GaGeN<sub>2</sub>Ti<sub>4</sub> (P-6m2) by r2SCAN meta-GGA → cell volume per atom 12.8 Å³/atom
Ag<sub>3</sub>In<sub>2</sub>La (Cmmm) by r2SCAN meta-GGA → cell volume per atom 22.7 Å³/atom